melt-quenched amorphous InGaZnO4 (quench rate 3 K/ps), O atom (bonded to 1 In, 1 Ga and 1 Zn; 3.28 Å from the defect) at interstitial H (charge -1; as H on metal; nearest metals In at 1.8 Å, Ga at 1.9 Å, Ga at 2.5 Å, Ga at 2.8 Å and In at 3.8 Å); HSE06 on r²SCAN geometries (remark: such values missed their lab check; a learned potential made the glass; usually not the lowest form at this charge; includes a lasting rearrangement of the glass); oxygen-17 quadrupolar coupling C_Q: 4.98 MHz